Calculated properties

Q: What does PBEsol on HSE06 geometries give for rhodium in an interstitial position (Rh_i) in α-gallium nitride (charge +1, spin 1, about C3v symmetry, nucleus: Ga with 4 N at 1.92 to 2.02 Å and 1 Rh at 2.60 Å, 2.6 Å from the atom with the most spin, mean of 3 alike)?
A: The quadrupole coupling eQVzz/h of ⁶⁹Ga is -17.7 MHz and the net spin on the atom (in its Voronoi cell) is -0.002 electrons.